Calculated properties

r²SCAN run on Sr2Ni2O5 [Pbam, #55] finished: formation energy = -1.96 eV/atom